DFT results

a free-standing (001) film of 6 cation layers cut from antipolar orthorhombic (Pbca) ZrO2, indexed on a 10.1 × 5.3 × 5.1 Å cell, bare, doped with 2 Y for Zr and 1 O vacancy per 53 Å² cell, dopants in the outermost cation layer
functional: r²SCAN+rVV10
remark: not checked against measurements; includes a lasting rearrangement of the host
E_sol (from bixbyite Y2O3, releasing m-ZrO2): -0.261 eV per Y
change in vacuum-level discontinuity on dopant incorporation (surface near the dopants minus remote surface): -0.03 eV